Computed values

MnRhAl₂ (P4/mmm) by r2SCAN meta-GGA => occupation n_3d per Mn atom 5.8, occupied Mn 3d band centre relative to E_F -2.85 eV, occupation n_4d per Rh atom 8.5, occupied Rh 4d band centre relative to E_F -3.22 eV, occupation n_3p per Al atom 2.3, occupied Al 3p band centre relative to E_F -4.26 eV
Sr₃CaBi₂O₉ (P-1) by r2SCAN meta-GGA => dE_g/dP 38.4 meV/GPa, calculated change in band gap per unit volumetric strain -4.25 eV, calculated volume deformation potential of the minimum direct band gap -4.37 eV, modulus of hydrostatic compression 111 GPa
Mg₂Rh₂Ge₃ (C2/m) by r2SCAN meta-GGA => mean Bader charge on magnesium atoms 1.60 e, mean Bader charge on rhodium atoms -1.37 e, mean Bader charge on germanium atoms -0.15 e
BiSb₄S₈ (F-43m) by r2SCAN+rVV10 => imaginary dielectric function ε_2 (interband only) at 0.5 eV 11, imaginary dielectric function ε_2 (interband only) at 0.75 eV 1.4, imaginary dielectric function ε_2 (interband only) at 1 eV 0.94, imaginary dielectric function ε_2 (interband only) at 1.25 eV 0.46, imaginary dielectric function ε_2 (interband only) at 1.5 eV 0.07, imaginary dielectric function ε_2 (interband only) at 2 eV 4.5
Y4PdS3 (Cmmm) by r2SCAN meta-GGA => imaginary dielectric function ε_2 (interband only) at 0.5 eV 41, imaginary dielectric function ε_2 (interband only) at 0.75 eV 33, imaginary dielectric function ε_2 (interband only) at 1 eV 25, imaginary dielectric function ε_2 (interband only) at 1.25 eV 17, imaginary dielectric function ε_2 (interband only) at 1.5 eV 11, imaginary dielectric function ε_2 (interband only) at 2 eV 9.1
sulphotsumoite (Bi₃Te₂S) by r2SCAN+rVV10 => DOS(E_F) 0.025 per eV per atom
SrGdAuTe₂Se (Cmcm) by r2SCAN+rVV10 => formation energy -1.5 eV/atom
KPbO2 (P-1) by r2SCAN meta-GGA => 44 component of the elastic stiffness tensor in Voigt notation 21.7 GPa, 55 component of the elastic stiffness tensor in Voigt notation 22.0 GPa, 66 component of the elastic stiffness tensor in Voigt notation 23.6 GPa, 14 component of the elastic stiffness tensor in Voigt notation 0.0 GPa, 15 component of the elastic stiffness tensor in Voigt notation -3.2 GPa, 16 component of the elastic stiffness tensor in Voigt notation -12.7 GPa
Tl₃TiCl₆ (P2₁/c) by r2SCAN+U+rVV10 => magnetisation μ_0M 0.041 T
Ca2Pd9As3 (C2/c) by r2SCAN meta-GGA => formation energy -0.6 eV/atom
PtAsSe4 (C2/m) by r2SCAN+rVV10 => DOS at E_F with SOC 0.43 per eV per atom
FeZn₂Al (I4/mmm) by r2SCAN meta-GGA => unscreened intraband plasma energy 3.28 eV, minimum principal-axis bare plasma energy ħω_p,min 3.11 eV, lowest-energy plasmon 15.55 eV, solar-weighted absorptance of an optically thick sample 44 %, visible light transmittance of a 10 nm film 14 %, hyperbolic window width 0.00 eV
Cs₄H₂ClF (Imma) by r2SCAN+rVV10 => electron DOS mass m_de 2.4 mₑ, CB effective density of states at 300 K 9.4e+19 cm^-3, splitting between the lowest and second-lowest conduction bands 0.01 eV, hole effective mass 13 mₑ, hole DOS mass m_dh 12 mₑ, valence band effective density of states N_v at 300 K 9.9e+20 cm^-3
CaAl₂Si₆O₁₆ (P1) by r2SCAN meta-GGA => average volume of calcium atoms by Bader partitioning 13.4 Å^3, average volume of aluminum atoms by Bader partitioning 3.5 Å^3, average volume of silicon atoms by Bader partitioning 2.8 Å^3, average volume of oxygen atoms by Bader partitioning 18.6 Å^3
Sr₃Ni₆Si₂P₄ (Immm) by r2SCAN meta-GGA => imaginary dielectric function ε_2 (interband only) at 0.5 eV 67, imaginary dielectric function ε_2 (interband only) at 0.75 eV 34, imaginary dielectric function ε_2 (interband only) at 1 eV 27, imaginary dielectric function ε_2 (interband only) at 1.25 eV 21, imaginary dielectric function ε_2 (interband only) at 1.5 eV 15, imaginary dielectric function ε_2 (interband only) at 2 eV 9.1
ZrTa₄Ir₅ (P4/mmm) by r2SCAN meta-GGA => formation energy -0.7 eV/atom
KSrPSe₄ (P2₁/m) by r2SCAN+rVV10 => energy above the convex hull 0.0 meV/atom, cohesive energy 3.63 eV/atom, ρ_calc 3.86 g/cm³
La₃Ni₂Ga₃ (P-62m) by r2SCAN meta-GGA => La 5d partial density of states at the Fermi level per eV per La atom 0.76, La 4f partial density of states at the Fermi level per eV per La atom 0.12, Ni 3d partial density of states at the Fermi level per eV per Ni atom 0.44, Ga 4s partial density of states at the Fermi level per eV per Ga atom 0.039, Ga 4p partial density of states at the Fermi level per eV per Ga atom 0.68
ScHf₂Zn (I4/mmm) by r2SCAN meta-GGA => modulus of hydrostatic compression 93.9 GPa
Rb₃CuSe₂ (R-3c) by r2SCAN+rVV10 => energy above the convex hull 0.0 meV/atom, cohesive energy 3.04 eV/atom, ρ_calc 3.56 g/cm³
Zr₂AuIn (I4/mmm) by r2SCAN meta-GGA => calculated band-gap energy 0.0 eV
BaAg₂SnAs (I4mm) by r2SCAN+rVV10 => worst-axis ρ_0λ 29.0 ×10⁻¹⁶ Ω m²
NaBeB3O6 (Pna21) by r2SCAN meta-GGA => effective hole mass along the crystallographic c axis 7.9 mₑ, effective mass of holes in the b direction 9.3 mₑ, hole effective mass along [100] 24 mₑ
C₄H₅O₄NS (P-1) by HSE06 hybrid DFT => calculated band-gap energy 4.8 eV